| Crystal | Symmetry | System | Functional | Result |
|---|---|---|---|---|
| double perovskite barium indium niobate | - | self-trapped electron polaron | DFT (r2SCAN) | self-trapping energy E$_{ST}$ 0.55 eV; trap level below the conduction band edge 1.43 eV; energy cost of the lattice distortion 0.88 eV |
| As$_{2}$PSb | #6 | - | r2SCAN+rVV10 | formation energy 0.08 eV per atom |
| BaGeTeO6 | P312 | K on Ba's site | r2SCAN with HSE06 band edges | emission bandwidth at room temperature for electron capture by a center of charge 0 0.72 eV |
| N$_{2}$Sr$_{2}$Zn | #139 | $\mathrm{Al_{Zn}}$ | hybrid DFT (HSE06) | (+/0) defect level above the top of the valence band 1.03 eV; (+/0) defect level below the bottom of the conduction band 0.64 eV; (0/-) defect level above the top of the valence band 1.61 eV; (0/-) defect level below the bottom of the conduction band 0.06 eV |